DFT results

| formula | symmetry | case | functional | remark | result |
|---|---|---|---|---|---|
| a single Mo adatom on Cu(100) with Ge in a quarter of its top layer | - | - | transition-state theory on RPBE with r2SCAN+rVV10's prefactor | not checked against measurements; the adatom is metastable, as it's lower once it enters or rearranges the surface; the added element's arrangement is assumed; the prefactor is assumed, and may be tenfold off | adatom-surface atom exchange rate per path at 25 °C 1.1e+08 s⁻¹; adatom-surface atom exchange rate per path at 100 °C 8.7e+08 s⁻¹; adatom-surface atom exchange rate per path at 250 °C 9.1e+09 s⁻¹; adatom-surface atom exchange rate per path at 400 °C 3.4e+10 s⁻¹ |
| reaction HBr* + O* → OH* + Br* on Mo/N-terminated β-Mo2N(001) | - | - | rev-vdW-DF2 | not checked against measurements | reaction energy at infinite separation of the adsorbed species -1.85 eV |
| α-quartz SiO2 | - | As–O complex (As_Si–O_i), charge +1, C1 symmetry, local vibrational mode: the only one, in a phonon gap | PBEsol at r2SCAN's lattice | its lab check passed, but had no case like this | harmonic vibrational frequency 945 cm-1 |
| Cu single atom on freestanding graphene with a V_6 hole (one C6 ring removed) edged by 6 substitutional O atoms | - | - | RPBE on r2SCAN+rVV10 geometries | not checked against measurements | through-sheet diffusion barrier from where the atom lands 0.46 eV |
| amorphous Al2O3 | - | reaction Al-O + H2 → Al-H + H-O of one molecule with one Al-O bond, at one 1.78 Å bond picked as typical, with the attacked Al bonded to 5 O, and the leaving O to 3 Al at angles of 129° and 136° to the bond | PBE0-D3(BJ) on r2SCAN+rVV10 geometries | a learned potential made the glass; the attacked bond doesn't fully break; a higher saddle may lie on the way | calculated E_LUMO − E_HOMO at Γ for the TS cell 5.15 eV |
| AlAs | F-43m, No. 216 | slip by 1/2[1-10] on the (111) plane, in the shuffle set, with 10×10²⁰ free holes per cm³ | PBEsol on r2SCAN geometries | not checked against measurements | unstable stacking fault energy γ_usf with in-plane relaxation also allowed 845 mJ/m² |
| Sr adatom on free-standing graphene with a tetravacancy (one C and its three nearest neighbours removed) | - | - | r2SCAN+rVV10 | not checked against measurements; leaving the opening costs more | through-sheet diffusion barrier from where the atom lands 2.01 eV |
| simulation model 2 of a non-crystalline HfO2 layer over non-crystalline SiO2 | - | O atom (bonded to 3 Hf at 2.06 to 2.11 Å; 5.3 Å into the amorphous HfO2 from the interface) in a stack | hybrid DFT (HSE06) | one small model of the interface | IAO-derived net atomic charge q(O) in the ground state -0.80 e |
| Si(100)-(2×1), with one F on each dimer atom | - | etch step (*Si)2(*SiF)SiF + HF(g) → (*Si)(*SiF)SiF2 + *SiH (HF breaking the Si-Si back bond; doped with P; P in place of a subsurface Si, two bonds from the site), 1.18 nm² cell | HSE06-D3(BJ)//r2SCAN+rVV10 | r2SCAN+rVV10 missed its lab check on barriers; a state is metallic, and so sensitive to the k-mesh; for very heavy doping, and the dopant's effect is uncertain by about 0.1 eV; its electronic state is in doubt | E_a (from the adsorbed state) 1.78 eV; ΔE_TS vs. isolated reactants 1.43 eV; ΔE‡_rev 1.82 eV |
| first transition state in the aqueous cleavage of the Si-O bond of Si(OSiH3)(CH3)2-OSiH3 (a cluster model of a low-k organosilicate) by HF | - | 3 further explicit waters, etchant at 1 mol/L, associative path; at this point: Si-F forms and 2 H transfers | ωB97M-V/SMD//B3LYP-D4 | - | Si–O(leaving group) Wiberg bond index 0.65; intrinsic atomic orbital partial charge on the central silicon atom 1.69 e; leaving-oxygen IAO charge -0.98 e; Wiberg bond index (WBI) for the incipient Si–F bond 0.35 |
| ZrO2 | Pca21 | N on O's site, on the 4a site with 3 Zr + 1 O neighbours at a mean 2.23 Å | hybrid DFT (HSE06) | the host's gap may be too narrow; not checked against measurements | charge-state transition level (3+/4+) referenced to the VBM 1.12 eV; charge-state transition level (3+/4+) under the CBM 4.41 eV |
| gas-phase dissociative ionization e⁻ + BH2(OtBu) → BH2 + OtBu⁺ (rearranged) + 2 e⁻ | - | - | PBE0-D3(BJ)//ωB97X-D3(BJ) | not checked against measurements | thermochemical threshold at 0 K 11.74 eV |
| (43-71) twin boundary in TaN of WC structure type | - | - | DFT (r2SCAN) | not checked against measurements; a lower structure may exist | work of separation relative to the crystal's relaxed free surfaces 3.86 J m-2 |
| clean Ru(0001) | - | tricarbonyl(trimethylenemethane)ruthenium adsorbed on a full inhibitor layer of trichloro(propyl)silane (bound by Si(nPr)Cl3 → SiC3H7Cl* + 2 Cl*; 1.3 per nm²), 1.57 nm² cell | transition-state theory on r2SCAN+rVV10 | not checked against measurements; the inhibitors move aside, over an unknown barrier; with estimated vibrations | k_B T² d ln k_des/dT for molecular desorption at 250 °C 1.43 eV; log10 of the desorption prefactor of the molecularly adsorbed species in s⁻¹ at 250 °C 18.2; 150 °C rate constant for desorption as the intact molecule, as log10(k/s⁻¹) 1.2; 250 °C rate constant for desorption as the intact molecule, as log10(k/s⁻¹) 4.4; 350 °C rate constant for desorption as the intact molecule, as log10(k/s⁻¹) 6.6 |
| InGaZnO4 in the amorphous state | - | In atom (bonded to 6 O; 3.86 Å from the defect) at an O vacancy holding one H (charge -1; as H on metal; the missing O was bonded to 1 In, 1 Ga and 1 Zn; nearest metals Zn at 2.0 Å, In at 2.1 Å, Ga at 2.2 Å, Ga at 2.6 Å and Ga at 2.9 Å) | DFT (r2SCAN) | not checked against measurements; a learned potential made the glass; it may ionize in a larger cell; metals trap two of the electrons, and in HSE06 such forms are almost never as stable as charge +1; without the cell's charged background, about 0.2 eV higher per unit of positive charge; with the core hole its sign may differ | ΔE_B(In 1s, initial state) with respect to the pristine-film In average 0.21 eV; initial-state ΔBE(In 1s) vs. the same atom without the defect -0.10 eV |
| gaseous Ir(OH)2 | - | name: dihydroxoiridium | ωB97M-V//ωB97X-D3(BJ) | - | proportion of Ir 5d character in the extra electron's orbital in the optimised anion structure 99 %; RMS radius of the excess-electron orbital in the relaxed anion 1.1 Å |
| t-Hf0.5Zr0.5O2:Lu (P42/nmc) with 6.25% Lu on the cation sublattice and 1.56% charge-compensating V_O on the O sublattice | - | stress-free, one quasi-random Hf15Zr15Lu2O63 cell | DFT (LDA) | the same calculation in r2SCAN+rVV10 missed its lab check | energy referenced to the polar Pca21 structure 7.7 meV per formula unit |
| amorphous In-Ga-Zn oxide (In:Ga:Zn = 4:1:1) | - | O atom (neighbours Ga at 1.93 Å (which has 4 O), In at 2.07 Å (4 O), In at 2.27 Å (6 O), In at 2.51 Å (6 O); 3.47 Å from the defect) at an O vacancy (charge +1; the missing O was bonded to 3 In and 2 Zn; nearest metals In at 2.4 Å, Zn at 2.4 Å, In at 2.5 Å, Zn at 2.5 Å and In at 2.6 Å) | HSE06 on r2SCAN geometries | a learned potential made the glass; it may ionize in a larger cell; this form is never the stable one in HSE06 | s-like net spin within the atom's PAW radius 0.005 electrons; atomic p spin population (PAW sphere) 0.049 electrons |
| La3Os | Pnma, No. 62 | axes c < a < b | DFT (r2SCAN) | - | unit-cell parameter a 7.385 Å; unit cell dimension b 9.998 Å; c-axis lattice parameter 6.801 Å |
| Be and Ti co-doped wurtzite AlN (16.7% and 16.7% of cation sites, respectively) | - | stress-free, one quasi-random Al32Be8Ti8N48 cell, single domain | DFT (PBEsol) | the same calculation in r2SCAN+rVV10 missed its lab check | piezoelectric strain coefficient d33 16.1 pm/V; piezoelectric strain coefficient d31 -5.4 pm/V; piezoelectric strain coefficient d15 -1.5 pm/V; effective d33,f of a film clamped by its substrate, along c 10.44 pm/V |
| amorphous mixed oxide of indium, gallium and zinc in the atomic proportions 2:2:1 | - | O atom (bonded to 1 In and 2 Ga at 1.82 to 2.13 Å), defect-free, quenched sample 8 | LAK on r2SCAN geometries | such values missed their lab check; a learned potential made the glass | ¹⁷O quadrupole coupling C_Q (eQV_zz/h) 4.97 MHz |
| Ge(OH)3-GeH3 + F⁻ reaction in water (Ge-Ge cleavage, Ge cluster model) | - | 3 further explicit waters, etchant at 1 mol/L, associative path | r2SCAN-D4/SMD//B3LYP-D4 | this method missed its lab check | ΔG of the reactant complex vs. separated reactants (25 °C) 19.3 kJ mol⁻¹; ΔG for forming the first intermediate, an adduct, from the separate reactants at 25 °C 30.1 kJ mol⁻¹; ΔG(separated reactants → TS2) for Ge–Ge bond cleavage at 25 °C 116.5 kJ mol⁻¹; Gibbs free energy of the second intermediate (bond cleaved, new group on the central atom) relative to the separated reactants at 25 °C 106.7 kJ mol⁻¹; TS3 free energy referenced to the free reactants (H transfer, 25 °C) 108.9 kJ mol⁻¹; ΔG(separated reactants → product complex) at 25 °C 10.9 kJ mol⁻¹ |
| the reaction CHNH* → CH* + NH* on Ru/Si-terminated CsCl-type RuSi(110) | - | - | rev-vdW-DF2 | - | r(C···N) of the scissile bond in the transition structure 1.92 Å; magnitude of the TS imaginary frequency with the slab atoms held fixed 573 cm-1; net Bader charge of the adsorbate at the transition state -1.76 e; zero-point energy contribution to the forward activation barrier -0.07 eV |
| initially bare W(110), after adsorbing 4.7 H per nm² | - | 0.85 nm² cell | r2SCAN+rVV10 | - | mean QTAIM (Bader) atomic charge of added H bonded to 3 W -0.50 e; ⟨d(H–W)⟩ for added H bonded to 3 W 1.992 Å |